Calculated properties

[r2SCAN ΔSCF on r2SCAN+rVV10 geometries] Ir(111), with a quarter layer of O in fcc hollows (2×2), Br atom (bonded to 3 Ir of the surface; Br-surface Ir 2.54 to 2.80 Å) of reacted SiBr4 (split into Br2Si (on Ir and O) and 2 × Br (on Ir)), coverage 0.98 per nm² (remark: its lab check passed, but had no case like this; other products may be lower): binding energy of the Br 3d5/2 photoemission line (zero at the Fermi level, calibrated using one measured line) = 68.47 eV
[PBEsol ΔSCF on r2SCAN+rVV10 geometries] bare NiSi(010), in the setting Pnma, whose b is the shortest axis, Br atom (in Br3Ti; bonded to Ti, and to Ni of the surface; one of 2 alike) of reacted TiBr4 (split into Br3Ti (on Ni and Si) and Br (on Si)), coverage 0.89 per nm² (remark: its lab check passed, but had no case like this; the thin slab distorts; the surface is metastable, as it has a lower form; other products may be lower): binding energy of the Br 3d5/2 photoemission line (zero at the Fermi level, calibrated using one measured line) = 69.02 eV
[HSE06 ΔSCF on r2SCAN+rVV10 geometries] AlN (10-10) face with all top aluminum sites singly occupied by NH2 and all top nitrogen sites singly occupied by hydrogen, Br atom (no bond to the surface; accepting 4 H bonds from N) of reacted HBr (split into Br (with no bond to the surface) and H (on N)), surface coverage 1.08 nm⁻² (remark: its lab check passed, but had no case like this; other products may be lower): BE(Br 3d5/2) relative to E_vac of the surface prior to adsorption (single-line experimental calibration) = 71.67 eV
[PBEsol ΔSCF on r2SCAN+rVV10 geometries] α-cristobalite SiO2(101) with 4.9 Q³ silanols/nm², Br atom (bonded to Ta; Br-Ta 2.40 Å) of intact adsorbed TaBr5, surface coverage 0.61 nm⁻² (remark: its lab check passed, but had no case like this): BE(Br 3d5/2) relative to E_vac of the surface prior to adsorption (single-line experimental calibration) = 75.20 eV